We ran GGA-PBEsol on the point defect Sc_Ca in Ca4GeP (P4/mmm) (1 in 16) and found that its density of electronic states g(E) within roughly 0.4 eV on either side of the Fermi level is 0.467 states/eV per atom.
When a neutral Zn-on-Ga antisite (site 1 of 5) in Ca2ZnGa7 (P-4m2) (30-atom cell) is calculated with r²SCAN, the density of electronic states g(E) within roughly 0.4 eV on either side of the Fermi level is 0.236 states/eV per atom.